## bare InAs(110) surface, recoil ejection of In from the surface, In atom 0.72 Å below the topmost atom, with 3 In-As bonds to the surface, 6.49 eV recoil along the outward surface normal, 1.57 nm² cell, 0 K, single trajectory
r2SCAN molecular dynamics results
In restoring force (t = 16.28 fs): 1.73 eV/Å
In restoring force (t = 33.99 fs): 2.10 eV/Å
In restoring force (t = 50.29 fs): 1.73 eV/Å
In restoring force (t = 71.73 fs): 0.54 eV/Å
In restoring force (t = 94.18 fs): 0.62 eV/Å
In restoring force (t = 113.84 fs): 0.89 eV/Å